First-principles data

NaNbO6Rh2 [R-3, No. 148], spin-unpolarized
functional: DFT-r2SCAN
ΔEf: -1.8 eV atom⁻¹

Al3Ni2O12Y3 [R-3, No. 148]
functional: DFT-r2SCAN
ΔEf: -3.0 eV atom⁻¹

As2CrSnSr [Pbcm, No. 57]
functional: DFT-r2SCAN
ΔEf: -0.5 eV atom⁻¹

Ag2GaZr [I4/mmm, No. 139]
functional: DFT-r2SCAN
ΔEf: -0.1 eV atom⁻¹

cobalt(II) selenide [P42/mnm, No. 136]
functional: r²SCAN+rVV10
ΔEf: -0.2 eV atom⁻¹
lab value: CoSe (P63/mmc): formation enthalpy = -14.6 kcal/mol, or -0.317 eV/atom (298 K)

AsPZr [Pnma, No. 62]
functional: r²SCAN+rVV10
ΔEf: -1.0 eV atom⁻¹

GaSb3O6 [P-3]
functional: r²SCAN+rVV10
ΔEf: -1.5 eV atom⁻¹

AsSbTa [C2/m, No. 12]
functional: DFT-r2SCAN
ΔEf: -0.3 eV atom⁻¹